## V₃O in P4₂/mnm, (110) surface
DFT-r2SCAN results
surface energy: 2.2 J/m2

## La₂UO₆ in C2/m
DFT-HSE06 results
calculated band gap: 3.4 eV

## VCr₂ in I4/mmm
DFT-r2SCAN results
volume: 13 Å³/atom

## Ti₃SiB₅ in P3̄m1
a learned potential, on a structure that the potential relaxed and DFT didn't results
volume by a learned potential, on a structure that it relaxed and DFT didn't: 9.60 Å³ per atom
formation energy by a learned potential, on a structure that it relaxed and DFT didn't: -0.883 eV per atom
energy above rivals by a learned potential, on a structure that it relaxed and DFT didn't: 74 meV per atom

## Zr₂TaN₄ in C2/m
DFT-r2SCAN results
formation energy: -1.6 eV/atom

## NiPt₃Al₆ in P3m1
DFT-r2SCAN results
volume: 15 Å³/atom

## Sr₃Ca₃Sc₂Ir₂O₁₂ in R32
DFT-HSE06 results
calculated least direct gap: 3.89 eV
calculated band gap with spin-orbit coupling: 3.80 eV

## Zr2Co2Ga3Al7 in I4mm, (001) surface, no spin
DFT-r2SCAN results
surface energy: 1.4 J/m2

## NdBi₂CuO₄Cl₂ in I4̄m2, (001) surface, slab: large
the study of adsorption in HSE06 (starting from r²SCAN's structures) results
adsorption energy of CO by HSE06: -0.79 eV

## B2 RhAl in Pm3̄m
DFT-r2SCAN results
phonon-limited resistivity at 300 K along the best direction in r2SCAN: 4.22 μΩ cm
ratio of the highest to the lowest resistivity by direction in r2SCAN: 1.00
phonon-limited resistivity at 77 K by Ziman's formula in r2SCAN: 0.48 μΩ cm
rise of the phonon-limited resistivity with temperature at 300 K in r2SCAN: 0.391 % per K
Drude lifetime of the electrons at 300 K in r2SCAN: 46.8 fs
plasma energy in r2SCAN: 4.97 eV

## Sc2MgSb2Te in Immm
DFT-r2SCAN results
volume: 26 Å³/atom

## CrTa₂Re₂O₁₅ in P1̄
G0W0 with spin-orbit coupling results
calculated band gap: 2.6 eV